Simulation summary

Formula  Symmetry  Method  Result
ordered Sc2AgIn0.5Ga0.5  R-3m  r²SCAN  unscreened plasma energy of free electrons 3.05 eV; lowest plasmon 13.00 eV; sunlight absorbed by an opaque piece 50 %; daylight through a 10 nm film 33 %; width of hyperbolic range 0.00 eV; mean interband ε2 from 800 to 2500 nm 26
NpAg2LiS4  P2/m  HSE  calculated least direct gap 0.27 eV